- magnesium iridium phosphide MgIrP (space group P31m), neutral P vacancy (next to 6 Ir and 3 Mg), 27 atoms/cell: r2SCAN+rVV10 D(E) averaged from about 0.4 eV below to about 0.4 eV above EF 0.236 states/eV per atom
- zirconium iridium antimonide Zr10IrSb5 (space group C2), Sc incorporated on the Zr sublattice (site 4 of 6), substituted fraction x = 1/20: HSE06 D(E) averaged from about 0.4 eV below to about 0.4 eV above EF 0.572 states/eV per atom
- C40 niobium digermanide, W incorporated on the Nb sublattice, substituted fraction x = 1/9: HSE12 D(E) averaged from about 0.4 eV below to about 0.4 eV above EF 0.250 states/eV per atom
- niobium vanadium carbide Nb4VC5 (space group C2/m), S incorporated on the C sublattice (next to 4 Nb and 2 V), substituted fraction x = 1/15: optB88-vdW D(E) averaged from about 0.4 eV below to about 0.4 eV above EF 0.423 states/eV per atom